crystal & space group & system & functional & remark & result \\
\hline
monoclinic YCl3 & C2/m & - & HSE06@PBE & - & theoretical smallest direct gap 6.157 eV \\
monoclinic Cu3TeS3Cl & Cm & v_Te^× defect, under +0.5% of biaxial strain in the (11-20) plane, 32-atom cell, from the pure elements & optB88-vdW & doubtful: it includes the strain energy of another functional's geometry & formation energy 1.25 eV \\
tetragonal Ba3ZnP2S(1 1 0) surface & P4/mmm & 6.6 Å film & GGA-PBE & - & mean distance to the nearest neighbour 2.704 Å; distance between the film's outermost nuclei 3.352 Å; shortest distance between two atoms 2.229 Å \\
trigonal SrMg2FeH8(10-10) surface & P-3m1 & 7.8 Å film & GGA-PBE & doubtful & distance between the film's outermost nuclei 6.518 Å; shortest distance between two atoms 1.573 Å \\